Calculated properties

Task: estimate the PBEsol+D3(BJ) result for GaGe2Sb [I-42d].
Answer: density of states within about 0.2 eV of the Fermi level 0.033 states/eV per atom

Q: What does r2SCAN give for the (100) surface of Ta3Ge2 [P4/mbm] (6.8 Å film)?
A: The density of states within about 0.2 eV of the Fermi level is 0.855 states/eV per atom.

Q: What does HISS give for TaNb9 [P4/mmm]?
A: The density of states within about 0.2 eV of the Fermi level is 1.208 states/eV per atom.

Task: estimate the HSE06 result for the (100) surface of lanthanum ruthenium germanide (LaRuGe) [P4/nmm] (slab thickness = 17.2 Å).
Answer: density of states within about 0.2 eV of the Fermi level 0.557 states/eV per atom